Computed values

Crystal; Symmetry; System; Method; Result
V4N3; I4/mmm; -; DFT (PBEsol); cell volume per atom 9.2 Å³/atom
rhombohedral Ni2PdCo; R3m; (11-20) slab, 7.7 Å slab; WC; total magnetic moment per atom 0.88 Bohr magnetons per atom
tetragonal In2GeSTe2; I4mm; (110) slab, 5.9 Å slab; PET-OMAD-S (machine-learned potential); E_surf 0.17 J m⁻²
monoclinic Bi2Se3O10; C2/c; Te_Bi, 1/4 substitution; DFT (PBEsol); "total spin magnetic moment of the cell 1 μ_B; largest atomic spin magnetic moment 0.197 μ_B"
monoclinic Bi3PS3; P2_1/m; (010) slab, 8.1 Å slab; DFT (r2SCAN); calculated energy band gap 0.84 eV
tetragonal SiS2; -; In_Si, 1/16 substitution; hybrid DFT (HSE06); energy of substitution 2.26 eV
monoclinic ordered In0.25Al0.75As0.5Sb0.5; Cm; -; N12; cell volume per atom 26.7 Å³/atom
hexagonal Cu2MgSr; P6_3/mmc; neutral Mg_Cu, 32 atoms per supercell; r²SCAN+SOC; D(E) averaged from about 0.4 eV below to about 0.4 eV above E_F 0.462 states/eV per atom